First-principles data

PBE run on (110)-oriented cubic LiAg2Ge surface [Fm-3m], thickness t = 6.8 Å finished: average nearest-neighbor distance = 2.745 Å, film thickness t from the outermost nuclear positions = 4.645 Å, shortest interatomic contact = 2.695 Å
PBEsol run on (110)-oriented zincblende boron monophosphide surface, thickness t = 9.6 Å finished: average nearest-neighbor distance = 1.924 Å, film thickness t from the outermost nuclear positions = 8.266 Å, shortest interatomic contact = 1.888 Å
PBE run on rhodium monosilicide, (010)-oriented film, ca. 9 Å thick, outermost rhodium exchanged for cobalt finished: average nearest-neighbor distance = 2.330 Å, thickness t measured between outermost atomic centres = 7.419 Å, first-neighbor distance from a substitutional site to the film's host atoms = 2.188 Å
PBEsol run on (100)-oriented orthorhombic TaNb3N4 surface [Imm2], thickness t = 5.9 Å finished: average nearest-neighbor distance = 2.062 Å, film thickness t from the outermost nuclear positions = 4.367 Å, shortest interatomic contact = 1.988 Å
PBE run on (001)-oriented MnP-type palladium monogermanide surface, thickness t = 9.5 Å finished: average nearest-neighbor distance = 2.521 Å, film thickness t from the outermost nuclear positions = 8.446 Å, shortest interatomic contact = 2.501 Å
PBE run on LiBC5 [Amm2], (010) surface, 3.8 Å film finished: average nearest-neighbor distance = 1.456 Å, film thickness t from the outermost nuclear positions = 2.554 Å, shortest interatomic contact = 1.253 Å
PBEsol run on (100)-oriented tetragonal WGeSi surface [P4/nmm], thickness t = 11.4 Å finished: average nearest-neighbor distance = 2.583 Å, film thickness t from the outermost nuclear positions = 10.12 Å, shortest interatomic contact = 2.503 Å
PBE run on InAlNSb [R3m], (11-20) surface, 5.9 Å film finished: average nearest-neighbor distance = 2.122 Å, film thickness t from the outermost nuclear positions = 4.990 Å, shortest interatomic contact = 1.802 Å
PBEsol run on (100)-oriented tetragonal InBiGaAlSb4 surface [I-4], thickness t = 9.6 Å finished: average nearest-neighbor distance = 2.732 Å, film thickness t from the outermost nuclear positions = 9.206 Å, shortest interatomic contact = 2.570 Å
PBE+D3(BJ) run on monoclinic Mo3SSe5 [Cm], free-standing 2D crystal, N = 3 layers finished: average nearest-neighbor distance = 2.483 Å, thickness t measured between outermost atomic centres = 16.04 Å, average spacing between adjacent layers = 6.318 Å
PBEsol run on (100)-oriented orthorhombic TiVSi2 surface [Immm], thickness t = 3.4 Å finished: average nearest-neighbor distance = 2.501 Å, film thickness t from the outermost nuclear positions = 1.998 Å, shortest interatomic contact = 2.488 Å
PBE run on (11-20)-oriented rhombohedral Si3C surface [R3m], thickness t = 6.8 Å finished: average nearest-neighbor distance = 1.988 Å, film thickness t from the outermost nuclear positions = 6.521 Å, shortest interatomic contact = 1.840 Å
PBEsol run on orthorhombic MgSiN2 [Pna21], (100) surface, 5.3 Å film finished: average nearest-neighbor distance = 1.745 Å, film thickness t from the outermost nuclear positions = 3.500 Å, shortest interatomic contact = 1.652 Å
PBE run on rhombohedral Bi [R-3m], (11-20) surface, 6.9 Å film finished: average nearest-neighbor distance = 2.953 Å, film thickness t from the outermost nuclear positions = 4.295 Å, shortest interatomic contact = 2.856 Å
r2SCAN run on (001)-oriented FeB-type zirconium monosilicide surface, thickness t = 7.9 Å finished: average nearest-neighbor distance = 2.564 Å, film thickness t from the outermost nuclear positions = 6.786 Å, shortest interatomic contact = 2.409 Å
PBEsol run on (100)-oriented PbFCl-type SrFBr surface, thickness t = 8.4 Å finished: average nearest-neighbor distance = 2.630 Å, film thickness t from the outermost nuclear positions = 6.558 Å, shortest interatomic contact = 2.373 Å
PBEsol run on In3GaN4 [R3m], (11-20) surface, 6.9 Å film finished: average nearest-neighbor distance = 2.020 Å, film thickness t from the outermost nuclear positions = 5.473 Å, shortest interatomic contact = 1.852 Å
LDA run on InAlS3 [P63/mmc], (10-10) surface, 10.2 Å film finished: average nearest-neighbor distance = 2.376 Å, film thickness t from the outermost nuclear positions = 9.261 Å, shortest interatomic contact = 2.222 Å
PBE run on (11-20)-oriented rhombohedral Ga3Al2P5 surface [R3m], thickness t = 3.9 Å finished: average nearest-neighbor distance = 2.304 Å, film thickness t from the outermost nuclear positions = 2.338 Å, shortest interatomic contact = 2.299 Å
PBE+D3(BJ) run on rhombohedral BiSbSTe2 [R3m], free-standing 2D crystal, N = 3 layers finished: average nearest-neighbor distance = 2.932 Å, thickness t measured between outermost atomic centres = 26.56 Å, average spacing between adjacent layers = 9.685 Å
PBEsol run on (010)-oriented monoclinic Ge3STe2 surface [Cm], thickness t = 8.1 Å finished: average nearest-neighbor distance = 2.606 Å, film thickness t from the outermost nuclear positions = 6.461 Å, shortest interatomic contact = 2.429 Å
PBE run on TiVO4 [I-4m2], (100) surface, 7.5 Å film finished: average nearest-neighbor distance = 1.838 Å, film thickness t from the outermost nuclear positions = 6.116 Å, shortest interatomic contact = 1.743 Å
PBEsol run on (11-20)-oriented rhombohedral NaAgClBr surface [R3m], thickness t = 6.1 Å finished: average nearest-neighbor distance = 2.583 Å, film thickness t from the outermost nuclear positions = 4.376 Å, shortest interatomic contact = 2.476 Å
PBE run on (010)-oriented monoclinic Sc5InN6 surface [C2/m], thickness t = 4.8 Å finished: average nearest-neighbor distance = 2.218 Å, film thickness t from the outermost nuclear positions = 3.199 Å, shortest interatomic contact = 2.191 Å